First-principles data

Crystal; Symmetry; System; Method; Remark; Result
monoclinic W3VSe5Te3; Pm, #6; -; rev-vdW-DF2; -; atomic volume 22 Å3/atom
tetragonal Ba4Mg5Y; P4/mmm, #123; (110) slab, 11.6 Å film; r2SCAN; -; vacuum work function 2.5 eV
orthorhombic LuAlO3; Imma, #74; neutral Li at an interstitial site (Li_i), 40-atom cell; r2SCAN; -; "total spin magnetic moment of the cell 1 μB; largest local magnetic moment (spin contribution) 0.120 μB"
tetragonal Zr2Pt3PdSi4; P-4m2, #115; neutral vacancy on the Pd sublattice (V_Pd), 40-atom cell; PBEsol+DMFT; -; "largest lasting magnetic moment of any d shell in the paramagnetic regime 0.035 μB; largest instantaneous d-shell moment m_inst 0.785 μB"
trigonal HgSnS; P3m1, #156; -; HSE06; doubtful: it includes the strain energy of another functional's geometry; formation energy per atom -0.2 eV/atom
orthorhombic PNO; I212121, #24; Si atom occupying a P lattice site (Si_P), 1 in 12; r2SCAN; -; "calculated maximum gap around the Fermi energy 5.436 eV; calculated electronic gap between occupied and empty levels 0.407 eV"
GaAl3As3Sb; P3m1; neutral As vacancy (next to 3 Al and 1 Ga), 32-atom cell, from the pure elements; PET-OMat-S+D3(BJ) (machine-learned potential); -; formation energy E_f 3.6 eV
BeH2; I-42d; (110) surface, 8.3 Å film; HSE06; -; calculated lowest direct bandgap 5.700 eV
tetragonal Ti3Ta2NbRu6; P4mm, #99; neutral Ru antisite on the Ti site (Ru_Ti) (site 3 of 3), 24-atom cell, from the pure elements; r2SCAN+rVV10; doubtful: it includes the strain energy of another functional's geometry; formation energy E_f 2.5 eV
tetragonal MoIr; P4/mmm, #123; (110) slab, 7.7 Å film; LDA; -; vacuum work function 5.0 eV
orthorhombic Sb2OS2; Cmc21, #36; (100) slab, 3.9 Å film; PBEsol; doubtful: the cells may differ in a second way, such as a distortion that only some of them made, so their differences needn't come from the stated change; conduction band minimum below the vacuum level 3.7 eV
monoclinic VNiGe; P21/m, #11; -; PBEsol; -; formation energy per atom -0.4 eV/atom
Ca5VO6; C2/m; neutral Ca vacancy (site 2 of 3), 36-atom cell, from the pure elements; PBEsol; not the ground state; formation energy E_f 2.2 eV
hexagonal BaMg3; P63/mmc, #194; (0001) slab, 5.4 Å film; HSE06; -; ionization potential 2.6 eV
rhombohedral Li3CuCl4; R3m, #160; -; HSE06; -; calculated energy band gap 3.7 eV
hexagonal CoPdNi2; P-6m2, #187; -; PBEsol; -; bulk modulus 220 GPa
SrCaSi; F-43m; (110) surface, 12.9 Å film; vdW-DF-C09; -; conduction band minimum below the vacuum level 2.1 eV
cubic Fr2TlRhF6; Fm-3m, #225; Zn atom occupying a Tl lattice site (Zn_Tl), 1 in 4; r2SCAN; -; energy of substitution 2.3 eV
tetragonal FeAlGe; I4mm, #107; Sn atom occupying a Ge lattice site (Sn_Ge), 1 in 9; r2SCAN; -; "density of states within about 0.4 eV of the Fermi energy 0.184 states/eV per atom; spin polarization around the Fermi energy 82.05 %; total spin magnetic moment of the cell 9 μB; largest local magnetic moment (spin contribution) 1.340 μB"
tetragonal RuRh2Co; P4/mmm, #123; neutral Rh antisite on the Ru site (Rh_Ru), 32-atom cell; PBEsol; doubtful; total spin magnetic moment of the cell 15 μB
double perovskite Ca2FeOsO6; -; Ta atom occupying an Os lattice site (Ta_Os), 1 in 4; r2SCAN; doubtful; "total spin magnetic moment of the cell 11 μB; largest local magnetic moment (spin contribution) 4.025 μB"
monoclinic Sc2VC2; C2/c, #15; -; PBEsol; -; density of states within about 0.2 eV of the Fermi energy 0.564 states/eV per atom
Ra2YOsO6; I4/mmm; neutral Y-on-Ra antisite, 40-atom cell; PBEsol; "not the ground state; doubtful: the cell isn't fully relaxed"; "density of states within about 0.4 eV of the Fermi energy 0.259 states/eV per atom; spin polarization around the Fermi energy -0.01 %; total spin magnetic moment of the cell 10.95 μB; largest local magnetic moment (spin contribution) 1.372 μB"
MgTe; R-3m; sheet, 1 layer; HSE06+D3; -; cleavage energy E_cl 0.2 J m⁻²
orthorhombic Mg3Y2Au2; Cmmm, #65; -; PET-OMat-S (machine-learned potential); -; Debye temperature from elastic constants 176.4 K
tetragonal Heusler MnRh2Sb; -; (100) slab, 8.2 Å film; BLYP; -; calculated energy band gap 0.0 eV
orthorhombic BiInSe3; Pnma, #62; (010) slab, 6.1 Å film; HSE06; -; "avg. NN distance r_NN 2.594 Å; extent of the slab's atomic coordinates along the surface normal 5.830 Å; minimum atomic pair distance r_min 2.470 Å"
NaFeGe2O6; C2/c; (001) surface, 5.3 Å film; HSE06; not the ground state; conduction band minimum below the vacuum level 5.0 eV
tetragonal Sc2NiIn; P4/mmm, #123; (110) slab, 11.2 Å film; r2SCAN; -; "avg. NN distance r_NN 2.731 Å; extent of the slab's atomic coordinates along the surface normal 9.299 Å; minimum atomic pair distance r_min 2.473 Å"
AuCuNi3Sn2; Cm; (010) surface, 9.8 Å film; HSE06; -; vacuum work function 4.5 eV
tetragonal LaAu2GaSi; P4/nmm, #129; (100) slab, 4.3 Å film; HISS; doubtful; vacuum work function 4.0 eV
GeRhTe3; -; neutral Rh-on-Te antisite in a sheet, 30-atom cell; HSE06; doubtful: a missing or small moment may come from starting with too little spin, or none; "calculated maximum gap around the Fermi energy 1.160 eV; calculated electronic gap between occupied and empty levels 0.000 eV"